We ran GGA-PBEsol on diffusion of the pair of substitutional Mo and a vacancy on Al sites along the Σ5 (310)[001] symmetric tilt grain boundary in CsCl-type IrAl (remark: not checked against measurements; not relaxed in its magnetic state) and found that its segregation energy from the same defect in bulk IrAl (negative if bound) is -1.55 eV.
When the reaction ZnEt* → Zn* + Et* (further dissociation; following ZnEt2 → ZnEt* + Et*; the grafted Zn is bonded to one O of the surface) on bare (-111) surface of monoclinic ZrO2 (1.33 nm² supercell) is calculated with r²SCAN+rVV10 (remark: not checked against measurements), the reaction energy is 2.13 eV.
When a Zn atom (bonded to 4 O; 3.79 Å from the defect) at an O vacancy holding one H (charge +1; as H on metal; the missing O was bonded to 3 In and 2 Zn; nearest metals Zn at 1.9 Å, In at 2.1 Å, In at 2.5 Å, In at 2.7 Å and Zn at 2.7 Å) in In-Zn-O in the amorphous phase (In:Zn at. ratio 1:2) is calculated with LAK on r²SCAN geometries (remark: such values missed their lab check; a learned potential made the glass), the quadrupole coupling C_Q of ⁶⁷Zn is -17.4 MHz.
When the etch reaction BaF2(s) + 2 HCl(g) → BaCl2(g) + 2 HF(g) of BaF2 (bulk) (Fm-3m) is calculated with r²SCAN+rVV10, the overall reaction energy per atom removed is 3.56 eV.